Simulation summary

PET-MAD-S 1.6 (machine-learned potential) predicts that Pd9AlIn2 [#71] ((001) in-plane biaxial strain of +2.4%) has a lowest Γ-point phonon frequency excluding acoustic modes (imaginary reported as negative) of 60.56 cm⁻¹.

PET-MAD-S 1.6 (machine-learned potential) predicts that ordered Hg0.4Zn0.6S0.6Se0.4 [#160] has a lowest Γ-point phonon frequency excluding acoustic modes (imaginary reported as negative) of 17.69 cm⁻¹.

PET-OMat-S+D3(BJ) (machine-learned potential) gives Mg3Cd2ZnS6 [#156] a lowest Γ-point phonon frequency excluding acoustic modes (imaginary reported as negative) of 29.61 cm⁻¹, an average lattice thermal conductivity at room temperature of 7.018 W/m-K, a lattice thermal conductivity perpendicular to the c axis at room temperature of 8.666 W/m-K, a lattice thermal conductivity κ_L along c at room temperature of 3.723 W/m-K and a direction-averaged lattice contribution to the thermal conductivity at room temperature with every element isotopically pure of 7.244 W/m-K.

rVV10 gives titanium disulfide [#186] a lowest Γ-point phonon frequency excluding acoustic modes (imaginary reported as negative) of 24.10 cm⁻¹.

r²SCAN gives MgAg2TiSe4 [#82] (applied [110]–[001] shear of +2.25%) a lowest Γ-point phonon frequency excluding acoustic modes (imaginary reported as negative) of 27.07 cm⁻¹.

PBEsol predicts that cubic cadmium sulphide [#216] ((110) in-plane biaxial strain of -1%) has a lowest Γ-point phonon frequency excluding acoustic modes (imaginary reported as negative) of 237.2 cm⁻¹, an average lattice thermal conductivity at room temperature of 14.27 W/m-K and a direction-averaged lattice contribution to the thermal conductivity at room temperature with every element isotopically pure of 15.05 W/m-K. Experimentally, unstrained CdS (P63mc) has a thermal conductivity of 20 W/(m K) (300 K).

PBEsol gives D022 TaPd3 [#139] ((001) in-plane biaxial strain of +1.5%) a lowest Γ-point phonon frequency excluding acoustic modes (imaginary reported as negative) of 122.6 cm⁻¹.

r²SCAN predicts that La2PtPb3 [#44] has a lowest Γ-point phonon frequency excluding acoustic modes (imaginary reported as negative) of -33.79 cm⁻¹.

r2SCAN+D4 predicts that LiSr2AuO4 [#123] has a lowest Γ-point phonon frequency excluding acoustic modes (imaginary reported as negative) of 105.2 cm⁻¹, an average electronic part of the relative permittivity of 4.065 and a direction-averaged n(0) of 2.016.

r²SCAN gives Pb3SnS4 [#166] (at 6 GPa) a lowest Γ-point phonon frequency excluding acoustic modes (imaginary reported as negative) of 46.38 cm⁻¹.

PBEsol gives BaPbSe2 [#166] a lowest Γ-point phonon frequency excluding acoustic modes (imaginary reported as negative) of 46.80 cm⁻¹, an average lattice thermal conductivity at room temperature of 1.276 W/m-K, a lattice thermal conductivity perpendicular to the c axis at room temperature of 1.265 W/m-K, a lattice thermal conductivity κ_L along c at room temperature of 1.298 W/m-K and a direction-averaged lattice contribution to the thermal conductivity at room temperature with every element isotopically pure of 1.280 W/m-K.

r²SCAN predicts that In2Au3As5 [#160] (constrained to the In2Au3Sb5 lattice) has a lowest Γ-point phonon frequency excluding acoustic modes (imaginary reported as negative) of 15.19 cm⁻¹.